Q: What does hybrid DFT (HSE06) give for Bi replacing Hf (BiHf) in tetragonal Ni2HfSi2 in I4/mmm (1-in-5 replacement)?
A: The density of electronic states g(E) within roughly 0.4 eV on either side of the Fermi level is 0.311 states/eV per atom.